Computed values

Crystal & Symmetry & Case & Theory & Remark & Result \\
\hline
ordered YSi0.5Ge0.5 & Amm2 & superlattice period 3 + 3 & PBEsol & - & average volume per atom 21.5 A^3/atom \\
GeSb2Se4 & - & 2D slab, two stacked monolayers, same orientation, selenium above deeper-lying selenium & HSE06 & doubtful: the k-mesh, or the interpolation on it, may be too coarse & E_vac − E_F 5.86 eV \\
Ni4W & Immm & - & r²SCAN+rVV10 & - & calculated electronic band gap 0.00 eV \\
HfBiSb & Pma2 & 2 + 2 superlattice & PBEsol & - & average volume per atom 25.0 A^3/atom \\